First-principles data

compound	symmetry	method	result
Sn2AgPd8	Immm	DFT-r2SCAN	average Pd Bader charge -0.23 e; average Ag Bader charge 0.11 e; average Sn Bader charge 0.87 e
Zn3Cr4Sc2C3	C2/c	DFT-r2SCAN	mean Bader basin volume V_Bader of Sc 10.5 Å³; mean Bader basin volume V_Bader of Cr 10.4 Å³; mean Bader basin volume V_Bader of Zn 17.9 Å³; mean Bader basin volume V_Bader of C 11.2 Å³
RuTmGe	Pnma	DFT-r2SCAN	bare conduction-electron plasma energy Ep 3.12 eV; smallest eigenvalue of the unscreened plasma frequency tensor 2.19 eV; lowest plasmon energy 17.60 eV; solar absorptivity of the opaque material 49 %; visible transmittance T_vis at a film thickness of 10 nm 28 %; spectral width of the hyperbolic regime 0.00 eV
La6AsP2S3	C2/m	r2SCAN+rVV10	theoretical band gap 0.00 eV
Bi2PtBa2	C2/m	r2SCAN+rVV10	σ_abs/V for a small spherical nanoparticle in water at λ = 400–700 nm 15 μm²/μm³; σ_abs/V for a small spherical nanoparticle in water at λ = 700–1350 nm 9.9 μm²/μm³
CuSn	Cmcm	DFT-r2SCAN	lightness (L*) 88; CIELAB red-green coordinate a* 0.00; CIE 1976 b* coordinate 2; chroma (C*ab) 2
ErNa3Sb2Te6	C2/m	r2SCAN+rVV10	energy spacing of the two uppermost valence bands 0.44 eV
GaCu2GdSr2O7	Ima2	DFT-r2SCAN	electron mass parallel to the c-axis 0.69 m_0; me*[010] 0.69 m_0; electron effective mass along a 44 m_0